the reaction CH2OH* → CH2* + OH* on Mo(110)
functional: optB88-vdW//rev-vdW-DF2
remark: the same calculation in rev-vdW-DF2 missed its lab check
forward barrier Ea,fwd, referenced to the adsorbed reactant: 0.20 eV

the reaction CH3C(CH)C(CH)CH3* → CH3C(C)C(CH)CH3* + H* on Ru(10-11)
functional: optB88-vdW//rev-vdW-DF2
remark: the same calculation in rev-vdW-DF2 missed its lab check
forward barrier Ea,fwd, referenced to the adsorbed reactant: 0.32 eV

the reaction Ti(N(CH3)2)3(NH2)(Cp)* → Ti(N(CH3)2)3Cp(NH)* + H* on N/Ti-terminated TiN(100)
functional: RPBE//rev-vdW-DF2
forward barrier Ea,fwd, referenced to the adsorbed reactant: 1.24 eV

reaction CH* → C* + H* on Ru/Si-terminated CsCl-type RuSi(110)
functional: optB88-vdW//rev-vdW-DF2
remark: the same calculation in rev-vdW-DF2 missed its lab check; the surface itself rearranges
forward barrier Ea,fwd, referenced to the adsorbed reactant: 1.00 eV

reaction SiN(C(CH3)(NCH(CH3)2))(CH(CH3)2)* → iPr-amd* + Si* on Ni/Si-terminated NiSi(111), iPr-amd: N,N'-diisopropylacetamidinate
functional: optB88-vdW//rev-vdW-DF2
remark: the same calculation in rev-vdW-DF2 missed its lab check; the barrier may be too low, as DFT didn't follow the whole path
forward barrier Ea,fwd, referenced to the adsorbed reactant: 0.84 eV

surface reaction Al(C2H5)2Cl_ads → Al(C2H5)Cl_ads + C2H5_ads at the Al/Ni-terminated (110) surface of NiAl
functional: rev-vdW-DF2
remark: this method missed its lab check
forward barrier Ea,fwd, referenced to the adsorbed reactant: 0.25 eV
apparent activation energy relative to the gas-phase reactant: -1.09 eV

the reaction CH3OH* → CH3O* + H* on Si-terminated C49-TiSi2(021) (axes a < c < b)
functional: optB88-vdW//rev-vdW-DF2
remark: the same calculation in rev-vdW-DF2 missed its lab check
forward barrier Ea,fwd, referenced to the adsorbed reactant: 0.38 eV
apparent activation energy relative to the gas-phase reactant: -0.13 eV

loss of a C atom from CH3C(C)C* to the Rh(111) surface, leaving CH3CC* + C*
functional: optB88-vdW//rev-vdW-DF2
remark: the same calculation in rev-vdW-DF2 missed its lab check
forward barrier Ea,fwd, referenced to the adsorbed reactant: 1.07 eV